Computed values

Crystal & Space group & Case & Method & Vacuum work function [eV] \\
\hline
orthorhombic zirconium platinum silicide (ZrPtSi) & Pnma & (001) facet, 3.8 Å thin film & GGA-PBEsol & 3.6 \\